First-principles data

At the r²SCAN level, WSi2 (space group I4/mmm) (C11b structure, in uniaxial strain normal to (110), lateral lattice held) shows a σ_true (tension, ε = 1.2%) of 5.77 GPa, a σ_true (tension, ε = 3%) of 13.4 GPa, a σ_true (tension, ε = 6%) of 23.6 GPa and a σ_true (tension, ε = 9%) of 31.1 GPa. According to ωB97M-V//ωB97X-D3(BJ), the gas-phase abstraction TaH3Cp2 + OH → TaH2Cp2 + H2O (remark: this method missed its lab check on transition metals' reaction enthalpies; strong spin-orbit coupling is left out) has a reaction enthalpy ΔH_r (298 K) of -230.6 kJ/mol, a Gibbs free energy of reaction at 100 °C and 1 bar of -235.3 kJ/mol, a Gibbs free energy of reaction at 200 °C and 1 bar of -236.4 kJ/mol, a Gibbs free energy of reaction at 300 °C and 1 bar of -237.4 kJ/mol and a Gibbs free energy of reaction at 400 °C and 1 bar of -238.3 kJ/mol. At the HSE06 level, a vacancy of O in alpha-quartz SiO2 (space group P3221) (net spin 1 μB at charge +1 and 0 μB at charge 0, in a metastable form at charge +1) (remark: one charge is never the lowest (negative U)) shows a generalized coordinate change ΔQ, charge states +1/0 of 2.80 amu^½ Å and a peak atomic displacement for the +1/0 charge-state pair of 0.30 Å. At the HSE06 on r²SCAN geometries level, a Zn atom (neighbours O at 1.98, 2.01 and 2.02 Å; H at 1.69 Å; nearest metal Zn at 2.79 Å; 1.68 Å from the defect) at an O vacancy holding one H (charge -1; as H on metal; the missing O was bonded to 4 Zn; nearest metals Zn at 1.8 Å, Zn at 1.9 Å, Zn at 2.1 Å, Zn at 2.7 Å and Zn at 3.1 Å) in indium zinc oxide (amorphous, 1 In per 5 Zn) (remark: such values missed their lab check; a learned potential made the glass; it may ionize in a larger cell; metals trap two of the electrons, and in HSE06 such forms are almost never as stable as charge +1) shows a ⁶⁷Zn quadrupolar coupling constant C_Q of 14.1 MHz and a η (EFG) of 0.41. At the harmonic transition-state theory on RPBE//rev-vdW-DF2 level, SiHOC(CH3)(CHC(CH3)(O))(a) fragmentation to acac(a) + SiH(a) on (011)-oriented IrSi with a terminating layer of Si (axes chosen so that b < a < c) (acac: acetylacetonate) (remark: a much lower path may exist) shows a 200 °C forward rate constant, log10(k/s⁻¹) of 3.1, a 300 °C forward rate constant, log10(k/s⁻¹) of 5.1, a 400 °C forward rate constant, log10(k/s⁻¹) of 6.5 and a 300 °C reverse rate constant per site at unit coverages, log10(k/s⁻¹) of 12.7. At the HSE06 level, the (Sn_{Ga}–V_{Zn}) defect complex in InGaZnO4 (space group P2/m, #10) (Ga and Zn ordered in rows, charge 0, spin 1/2, about C1 symmetry, nucleus: In with 6 O at 2.13 to 2.22 Å, 2.22 Å from the atom with the most spin, the higher in isotropic coupling's size of 2 such) (remark: this charge is never the stable one) shows an indium-115 quadrupole coupling constant eQV_zz/h of 195 MHz, a quadrupole asymmetry parameter of 0.64, a Voronoi atomic spin population ρ of -0.006 electrons, a s-projected spin magnetization within the atom's PAW sphere of -0.007 electrons, a l = 1 component of the spin population in the atom's PAW sphere of -0.006 electrons and an integrated d spin density inside the atomic PAW sphere of 0.004 electrons. At the scalar-relativistic CCSD(T) level, a neutral N atom interacting with a neutral K atom in vacuum (classical trajectories on the repulsive branch of the lowest potential curve found, at the stated c.m. energy) (remark: not checked against measurements) shows a momentum-transport cross section for collisions at 100 eV of 2.03 Å², a momentum-transport cross section for collisions at 300 eV of 1.18 Å², a momentum-transport cross section for collisions at 1000 eV of 0.500 Å² and a momentum-transport cross section for collisions at 3000 eV of 0.196 Å². According to transition-state theory on optB88-vdW//r²SCAN+rVV10, hydridodimethylaluminium adsorbed on Cu(111) (clean surface) (cell footprint 0.88 nm²) (remark: not checked against measurements) has an activation energy for molecular desorption from the Arrhenius equation at 250 °C of 1.29 eV, a log10 of the first-order rate constant for molecular desorption in s⁻¹ at 150 °C of 1.3, a log10 of the first-order rate constant for molecular desorption in s⁻¹ at 250 °C of 4.2, a log10 of the first-order rate constant for molecular desorption in s⁻¹ at 350 °C of 6.2 and a log10 of the first-order rate constant for molecular desorption in s⁻¹ at 450 °C of 7.6. According to transition-state theory on r²SCAN-D4//PBE0-D3(BJ), the gas-phase reaction Sn(OMe)4 + HF → SnF(OMe)3 + MeOH (remark: not checked against measurements; the saddle lies below the separated products; the reactants first form a complex; the barrier from the reactants' complex may be much higher; at the collision or kT/h limit) has a log10 of the pseudo-first-order rate coefficient (s⁻¹) at 200 °C under 100 Pa of the co-reactant of 6.9 and a log10 of the pseudo-first-order rate coefficient (s⁻¹) at 300 °C under 100 Pa of the co-reactant of 6.9. At the r²SCAN+rVV10 level, Ni adatom on a free-standing graphene sheet with a C monovacancy edged by 3 N dopants, one on each rim site (where the adatom comes to rest) (remark: this method missed its lab check) shows a distance from the sheet's mid-plane of 1.08 Å. According to B2GP-PLYP-D3(BJ)//ωB97X-D3(BJ), the gas-phase dissociative electron attachment e⁻ + NbO2(OH) → NbO(OH)⁻ + O (remark: not checked against measurements; a ground state's spin is unsure) has a thermodynamic threshold (T = 0 K) of 5.94 eV. According to r²SCAN+rVV10, the reaction Y-O + H2O → Y-OH + H-O of one molecule with one Y-O bond in amorphous Y2Si2O7 (at one 2.19 Å bond picked as typical, with the attacked Y bonded to 7 O, and the leaving O to 1 Si and 2 Y at angles of 108° and 141° to the bond, with the molecule beside it, before it reacts) (remark: a learned potential made the glass; other bonds change too) has an internuclear distance r between the attacked yttrium and the leaving oxygen of 2.20 Å, a distance between the attacked Y and the O of the molecule of 2.49 Å, a distance between the O of the molecule and the transferred H of 1.05 Å and a d(O_leaving–H_transferred) of 2.41 Å. According to scalar-relativistic LDA, a neutral Si atom interacting with a neutral I atom in vacuum (lowest electronic state found, relative to the separated-atom limit) (remark: not checked against measurements) has a pair potential V(r) at r = 1.2 Å of 60.99 eV, a pair potential V(r) at r = 1.3 Å of 41.40 eV, a pair potential V(r) at r = 1.4 Å of 27.29 eV, a pair potential V(r) at r = 1.5 Å of 17.17 eV, a pair potential V(r) at r = 1.6 Å of 10.02 eV and a pair potential V(r) at r = 1.8 Å of 1.631 eV. According to r²SCAN ΔSCF on r²SCAN+rVV10 geometries, a C atom (in CH3; bonded to 3 H, and to 3 Ru of the surface) of reacted AlHMe2 (split into CH4Al (on O and Ru) and CH3 (on Ru)) on Ru(0001)-(2×2) with 0.25 ML of O in hcp sites (adsorbate coverage of 0.99 per nm²) (remark: its lab check passed, but had no case like this; other products may be lower) has a C 1s binding energy (referenced to the Fermi level, calibrated to one measured line) of 283.88 eV. According to r²SCAN, an O atom (bonded to 3 Ga at 1.83 to 1.93 Å) in amorphous Ga2O3 (defect-free, quenched sample 3) (remark: such values missed their lab check; a learned potential made the glass) has a ¹⁷O NMR quadrupolar coupling parameter C_Q of 5.55 MHz and a η (EFG) of 0.07. At the HSE06-D3(BJ)//r²SCAN+rVV10 level, the reaction C2H5S2* + H* → ethanedithiol at a full inhibitor layer of 1,2-ethanedithiol (bound by ethanedithiol + NH2* → C2H5S2* + NH3; 3.4 per nm²) on a-Si3N4 slab terminated by NH2 (4.3 nm⁻²) and NH (4.3 nm⁻²) (cell footprint 1.16 nm²) (remark: r2SCAN+rVV10 missed its lab check on layers' densities and losses; a lower path may exist; its edge-sharing tetrahedra may be unusually reactive; one patch of a glass that a learned potential made; the products lie above the transition state; the reference surface relaxed to a lower form; the slab has a lower form) shows a kinetic barrier of 2.48 eV.